[r2SCAN meta-GGA] ScIrAl5 intermetallic (space group P4/mmm): root-mean-square Fermi velocity = 7.32 10⁵ m/s
[r2SCAN meta-GGA] Zr3Ga2 (space group P4/mbm): root-mean-square Fermi velocity = 2.57 10⁵ m/s
[r2SCAN meta-GGA] CaCu4Ga intermetallic (space group P-6m2): root-mean-square Fermi velocity = 8.43 10⁵ m/s
[r2SCAN meta-GGA] ScRuB2 (scandium ruthenium boride) (space group Pnma): root-mean-square Fermi velocity = 1.84 10⁵ m/s
[r2SCAN meta-GGA] La2Zn2I (space group R-3m): root-mean-square Fermi velocity = 1.99 10⁵ m/s, ratio of the middle to the lowest plasma frequency = 2.3
[r2SCAN+rVV10] La3Ac3B2N7 (space group Cm): root-mean-square Fermi velocity = 4.01 10⁵ m/s, lowest plasma frequency of any direction = 0.47 eV, resistivity times mean free path = 105.9 10⁻¹⁶ Ω m², resistivity times mean free path, along the best axis = 42.5 10⁻¹⁶ Ω m², resistivity times mean free path, along the worst axis = 731.5 10⁻¹⁶ Ω m², ratio of the highest to the middle plasma frequency = 2.8
[r2SCAN meta-GGA] YZrNi2Ge4 (yttrium zirconium nickel germanide) (space group Immm): root-mean-square Fermi velocity = 4.43 10⁵ m/s, ratio of the highest to the lowest plasma frequency = 1.46
[r2SCAN meta-GGA] Nb4VTe4 (niobium vanadium telluride) (space group I4/m): root-mean-square Fermi velocity = 1.95 10⁵ m/s